DFT results

## bcc vanadium(111) surface, 16.2 Å thick film
HSE12 results
remark: doubtful: it includes the strain energy of another functional's geometry
surface energy per unit area: 2.8 J/m^2
experimental value: V (bcc, Im-3m): mean surface energy = 2.5 J/m²

## Y4CSn2(100) surface (I4/mmm, tetragonal), 4.7 Å thick film
HISS results
calculated E_gap: 0.8 eV

## CuNi3(11-20) surface (R-3m, rhombohedral), 3.7 Å thick film
PET-OMat-S (machine-learned potential) results
surface energy per unit area: 2.3 J/m^2

## CuNa2CsO2 (I4/mmm, tetragonal), neutral Cu vacancy, calculated in a cell of 30 atoms
HSE results
calculated largest eigenvalue gap in the neighborhood of the Fermi level: 2.922 eV
calculated highest occupied to lowest unoccupied eigenvalue gap: 0.126 eV
total magnetic moment per cell: 1 μB
maximum spin magnetic moment on a single atom: 0.451 μB